{"formula": "molybdenum nickel silicide MoNiSi", "sg": "F4̄3m", "case": "(110) facet, 7.9 Å film", "xc": "SevenNet-l3i5 (machine-learned potential)", "specific surface energy [J m⁻²]": 2.01}
{"formula": "L12 Au₃Pd", "xc": "DFT-LDA", "remark": "doubtful", "electronic DOS in a window of about ±0.2 eV centered on the Fermi energy [states/eV per atom]": 0.317, "⟨vF⟩ [10⁵ m/s]": 8.361}
{"formula": "palladium nickel silicide PdNiSi₂", "sg": "Pmc2₁", "case": "(010) facet, 17.5 Å film", "xc": "DFT (PBEsol)", "work function Φ [eV]": 4.37}
{"formula": "(112̄0)-oriented ordered Sc₀.₅Al₀.₅N surface", "sg": "R3̄m", "case": "4.5 Å film", "xc": "DFT (PBEsol)", "CBM depth below vacuum [eV]": 3.47}
{"formula": "(100)-oriented ordered Hf₀.₅Ti₀.₅O₂ surface", "sg": "P2₁", "case": "9.7 Å film", "xc": "AM05", "E_vac − E_VBM [eV]": 7.14}
{"formula": "ordered Zr₀.₂₅Ti₀.₇₅Si₂", "sg": "C222", "xc": "DFT (PBEsol)", "unit-cell parameter a [Å]": 8.302, "cell length b [Å]": 8.634, "lattice constant c [Å]": 4.841}
{"formula": "Zr2CSn MAX phase", "sg": "P63/mmc", "case": "(11-20) surface, 6.8 Å film", "xc": "DFT (PBE)", "specific surface energy [J m⁻²]": 1.90}
{"formula": "niobium phosphide NbP", "sg": "I4₁md", "case": "(110) facet, 4.7 Å film", "xc": "WC", "work function Φ [eV]": 4.55}
{"formula": "β-Si3N4", "sg": "P63/m", "case": "(0001) surface, 7.3 Å film", "xc": "PW91", "remark": "doubtful: it includes the strain energy of another functional's geometry", "specific surface energy [J m⁻²]": 2.69, "expt.": "Si3N4 (phase not stated): mean surface energy = 1.8 J/m² (powder, clean, not oxidised)"}
{"formula": "SnHfGeSiO₈", "sg": "P1̄", "xc": "MACE-MPA-0 (machine-learned potential)", "E_f [eV atom⁻¹]": -2.42}
{"formula": "SiSSe", "sg": "P3m1", "case": "freestanding sheet, 2 layers", "xc": "PBE+D3(BJ)", "average nearest-neighbor distance ⟨dNN⟩ [Å]": 2.375, "separation of the outermost nuclei along the surface normal [Å]": 8.661, "average spacing between adjacent layers [Å]": 5.897}
{"formula": "C11b WSi₂", "case": "under +2% of biaxial strain in the (001) plane", "xc": "DFT (PBEsol)", "unit-cell parameter a [Å]": 3.266, "lattice constant c [Å]": 7.770, "expt.": "unstrained WSi2 (tetragonal, I4/mmm): a = 3.212, c = 7.88 Å"}
{"formula": "intermetallic YNiAl", "sg": "P6̄2m", "xc": "r2SCAN+rVV10", "mean atomic volume [Å³ per atom]": 17.9}
{"formula": "ordered Ta₀.₅Nb₀.₅N", "sg": "P6̄m2", "xc": "DFT (PBEsol)", "electronic DOS in a window of about ±0.4 eV centered on the Fermi energy [states/eV per atom]": 0.091}
{"formula": "(101̄0)-oriented intermetallic CrFe₂ surface", "sg": "P3̄m1", "case": "10.3 Å film", "xc": "DFT (PBEsol)", "work function Φ [eV]": 4.53}
{"formula": "Pb2SnS2Se", "sg": "P3m1", "case": "neutral Pb vacancy (next to 3 S and 3 Se), 24-atom cell, from the pure elements", "xc": "DFT (PBE)", "ΔEf [eV]": 1.21}
{"formula": "CrBiS₂Br₂", "sg": "Pmm2", "case": "freestanding sheet, 1 layer", "xc": "rev-vdW-DF2", "average nearest-neighbor distance ⟨dNN⟩ [Å]": 2.589, "separation of the outermost nuclei along the surface normal [Å]": 6.346, "unit-cell parameter a [Å]": 3.745, "cell length b [Å]": 5.112}
{"formula": "Ta2NbSi6", "case": "(001) film, about 13 Å thick ({0001} on the underlying hexagonal axes), with Hf for the outermost Ta", "xc": "DFT (PBEsol)", "average nearest-neighbor distance ⟨dNN⟩ [Å]": 2.584, "separation of the outermost nuclei along the surface normal [Å]": 11.21, "nearest-neighbour separation between a substitutional atom and the host film [Å]": 2.675}
{"formula": "Hf3Ru3BiAsP", "sg": "P-6", "xc": "SCAN", "electronic DOS in a window of about ±0.4 eV centered on the Fermi energy [states/eV per atom]": 0.433}
{"formula": "(110)-oriented zinc-blende HgTe surface", "case": "6.9 Å film", "xc": "r2SCAN meta-GGA", "specific surface energy [J m⁻²]": 0.17}
{"formula": "(101̄0)-oriented intermetallic WAl₅ surface", "sg": "P6₃22", "case": "4.2 Å film", "xc": "DFT (PBE)", "work function Φ [eV]": 4.47}
{"formula": "titanium platinum silicide TiPtSi₂", "sg": "Pmn2₁", "case": "(100) facet, 3.6 Å film", "xc": "DFT-LDA", "E_vac − E_VBM [eV]": 4.08}
{"formula": "fluorite-type CuAl₂", "xc": "DFT-LDA", "remark": "doubtful: it includes the strain energy of another functional's geometry", "E_f [eV atom⁻¹]": -0.22, "expt.": "CuAl2 (I4/mcm): formation enthalpy = -9.75 kcal/mol, or -0.141 eV/atom (298 K)"}
{"formula": "ordered W₀.₈Mo₀.₂", "case": "(100) thin film, about 13 Å thick ({211} on the underlying cubic axes), with Co for the outermost W", "xc": "DFT (PBEsol)", "electronic DOS in a window of about ±0.2 eV centered on the Fermi energy [states/eV per atom]": 0.780}